DFT results

gas-phase reaction MoOCl4 + Si(OSiH3)3 → MoCl4 + Si(O)(OSiH3)3, second reactant: a molecular model of an E′ centre, which is a threefold Si with an unpaired electron; surface modeled: silica
functional: ωB97M-V//ωB97X-D3(BJ)
remark: not checked against measurements; the pair has a much lower bound form, so the molecule may stay on the site instead
ΔH_r(T = 298 K): -83.7 kJ/mol
ΔG_r at 1 bar and 100 °C: -91.0 kJ/mol
ΔG_r at 1 bar and 200 °C: -92.3 kJ/mol
ΔG_r at 1 bar and 300 °C: -93.6 kJ/mol
ΔG_r at 1 bar and 400 °C: -94.7 kJ/mol

HBr adsorbed on bare wurtzite ZnO(10-10), coverage 0.75 per nm², intact
functional: r2SCAN+rVV10
remark: not checked against measurements; at best metastable, as a reacted form is lower in r2SCAN+rVV10
E_ads (negative for stable adsorption): -0.64 eV

α-cristobalite SiO2(101) with 4.9 single silanols per nm², band of the C-C stretch of CH bonded to two C and Ru (the higher in wavenumber of 2 such; 2 modes per cell) at the reacting site after the step O-H* + RuCp2 → O-Ru(C5H5)* + CpH, 1.6 nm² cell
functional: PBEsol
remark: not checked against measurements; the product may have lower forms
infrared intensity I_⊥ (per cell, field perpendicular to the surface plane): 0.4 km/mol

Mn-on-Ru substitutional defect at a CsCl-type RuAl Σ5 (310)[001] symmetric tilt CSL boundary, 3.55 solute atoms per nm²
functional: LDA + Landauer transport
remark: the same calculation in r2SCAN missed its lab check on pure metals' clean boundaries; what a magnetic solute adds depends strongly on the functional; may not be converged
change in specific resistance relative to the clean grain boundary: -0.040 fΩ m²
RA product: 2.18 fΩ m²
average probability of electron reflection: 74.1 %
Landauer G/A: 0.3402 ×10¹⁵ S/m²

Ru(0001) with 4.0×10¹⁴ cm⁻² F adsorbed on the terrace, etch step *RuO2 + *F → RuO2F(g) (the Ru is an adatom, and takes F from the terrace), 1.01 nm² cell
functional: rev-vdW-DF2//r2SCAN+rVV10
remark: not checked against measurements; a lower path may exist; the open-shell product is less sure; the products lie above the transition state; the saddle covers only part of the step
overall energy barrier, desorption included (largest energy rise from any state to any later state): 4.25 eV

the reaction Ta(HF)NF* → TaNF* + HF* on N-terminated ε-TaN(10-11)
functional: harmonic transition-state theory on r2SCAN+rVV10//rev-vdW-DF2
remark: the same calculation in rev-vdW-DF2 missed its lab check on barriers; freeing the products takes more than this barrier; a reactant or product has no intact minimum
log10 k_f(200 °C) in s⁻¹: 7.9
log10 k_f(300 °C) in s⁻¹: 8.8
log10 k_f(400 °C) in s⁻¹: 9.4

zirconium nitride (Fm-3m), slip by 1/6[-1-12] on the (111) plane
functional: LDA on r2SCAN geometries
remark: not checked against measurements
unstable stacking fault energy γ_usf with relaxation only normal to the slip plane: 1695 mJ/m²
generalised stacking fault energy at complete slip, with relaxation restricted to the normal direction: 1210 mJ/m²

CuAu-type In0.5Ga0.5As, arsenic–gallium divacancy, an ordered alloy, in its lowest form at each charge
functional: DD-r2SCAN
remark: not checked against measurements
lowest principal value of the elastic dipole tensor for q = -2, E_F = E_VBM (positive = expansive): -19.6 eV
second-largest principal value of the elastic dipole tensor P_ij at q = -2 with the Fermi level at the valence band edge (positive sign for expansion): -8.4 eV
most positive principal value of the elastic dipole tensor for charge state -2, Fermi level pinned at the VBM (positive for an expansive defect): -5.3 eV

gaseous Ru(allyl)Cl(CO), name: (allyl)(carbonyl)chlororuthenium
functional: PBE0-D3(BJ)//ωB97X-D3(BJ)
remark: not checked against measurements
ionisation energy (vertical): 8.46 eV
first adiabatic ionization energy: 8.21 eV
electron affinity at the fixed neutral geometry: 0.72 eV
adiabatic electron affinity: 1.65 eV
anion vertical electron detachment energy (VEDE): 2.84 eV

aqueous [Fe(H3SiO4)2(H2O)4]⁺, octahedral, sextet, ligand bound by 2 O, protonated at O ×6; ligand, in any protonation state: silicate
functional: B3LYP-D4/C-PCM with no outer waters
r(O–H) for the most positive H: 0.972 Å
zero-point energy: 513.8 kJ/mol
number of atoms coordinated to Fe: 6

the gas-phase dissociative ionization e⁻ + RhH(PF3)2 → Rh(PF3)2 + H⁺ + 2 e⁻
functional: ωB97M-V//ωB97X-D3(BJ)
remark: not checked against measurements
thermodynamic energy threshold E_thr at 0 K: 16.24 eV

gaseous Sn(O)Me2, name: dimethyloxotin
functional: PBE0-D3(BJ)//ωB97X-D3(BJ)
remark: not checked against measurements
ionisation energy (vertical): 8.39 eV
adiabatic electron affinity: 1.25 eV
anion vertical electron detachment energy (VEDE): 2.01 eV

c-boron arsenide, substitutional H on the As site, neutral, H relaxed off the site
functional: HSE06 (partly with r2SCAN force constants) + T-matrix and Boltzmann transport
remark: the same calculation in r2SCAN missed its lab check; from a small supercell, whose images affect the defect strongly
critical defect concentration for a 10% drop in κ_L at 300 K: 2.7e+17 cm^-3
critical defect concentration for a 50% drop in κ_L at 300 K: 2.7e+18 cm^-3

(101) surface of anatase TiO2, initially clean, following adsorption of 1.7 HCl nm⁻², 1.16 nm² cell
functional: r2SCAN+rVV10
⟨q_Bader⟩, added H, CN_O = 1: 0.63 e
mean H-O bond distance for added H coordinated to 1 O: 0.967 Å

aqueous conversion of [MoO2(C3H4O3)(OH)(H2O)]⁻ (distorted octahedral, singlet, ligand bound by 1 alcohol O and 1 carboxyl O) to [MoO2(C3H5O3)(OH)2]⁻ (octahedral, singlet, ligand bound by 1 alcohol OH and 1 carboxyl O, protonated at coordinated alcohol O), balanced by liquid water; ligand, in any protonation state: L-lactate
functional: ωB97M-V/SMD//B3LYP-D4 with no outer waters
remark: not checked against measurements
standard free energy change ΔG° at 25 °C: 28.0 kJ/mol

near-interfacial (V_O + H) defect in the a-Al2O3/bixbyite In2O3(001) heterostructure, 1.9 Å into the amorphous Al2O3 from interface 1
functional: r2SCAN
remark: one site in one model; includes a wider rearrangement of the stack; a lower structure may be missing; the passivant doesn't stay bonded at the defect; its depth differs with its charge; not checked against measurements
passivation energy E_pass relative to H2 molecules at E_F = E_VBM + E_g/2 of bixbyite In2O3 (< 0 if exothermic): -2.16 eV